α-lead dioxide (space group Pbcn, no. 60), +3.6% [001]/[100] shear strain / PBEsol / frequency of the lowest Γ-point optical mode (negative values denote imaginary frequencies) 77.17 cm⁻¹
BeCd3S2Te2 (space group R3m, no. 160) / PET-OMat-S (machine-learned potential) / frequency of the lowest Γ-point optical mode (negative values denote imaginary frequencies) 24.75 cm⁻¹
LiHS (lithium hydrosulfide) (space group Ama2, no. 40), constrained to the LiHSe lattice / r2SCAN / frequency of the lowest Γ-point optical mode (negative values denote imaginary frequencies) 123.4 cm⁻¹ / relative permittivity εr (electronic contribution, averaged over directions) 2.755 / directionally averaged long-wavelength refractive index 1.660
BaAuZn2Si (space group I4mm) / MS2 / atomic volume 21.1 A^3/atom
Fe2AlSi (space group P4/mmm) / OFR2 / atomic volume 10.7 A^3/atom
RuNiSn4 (space group R-3m, no. 166) / HSE06 / frequency of the lowest Γ-point optical mode (negative values denote imaginary frequencies) 72.22 cm⁻¹
LiCaBO3 (lithium calcium borate) (space group P-1, no. 2) / r2SCAN+D3(BJ)-ATM (remark: doubtful: it includes the strain energy of another functional's geometry) / E_form -2.89 eV atom⁻¹
K3Mg2BiO6 (space group C2/m, no. 12) / HSE06 / computed E_gap 3.71 eV
La2MnCoSi6 (space group Amm2, no. 38), under biaxial strain of -1.5% in the (001) plane / r2SCAN+SOC / computed E_gap 0.00 eV
CsK2CeCl6 (space group R3, no. 146) / r2SCAN / C44 5.57 GPa / largest on-site spin moment 0.995 μB / Hill-averaged Poisson ratio 0.358 / speed of sound (longitudinal, polycrystalline) 2.786 km/s / polycrystalline shear wave velocity 1.310 km/s / elastic-constant Debye temperature TD 131.4 K
MgCd2HgSe4 (space group I-42m) / DD-r2SCANH / computed Eg^dir 1.903 eV
C (carbon) (space group Fd-3m, no. 227), +1.5% [110]/[001] shear strain / r2SCAN / frequency of the lowest Γ-point optical mode (negative values denote imaginary frequencies) 1303 cm⁻¹ / κl,avg (300 K) 2339 W/m-K / average lattice thermal conductivity of the isotopically pure crystal at 300 K 3356 W/m-K [measured: unstrained C (diamond, Fd-3m): thermal conductivity 2000 W/(m K) (type I)]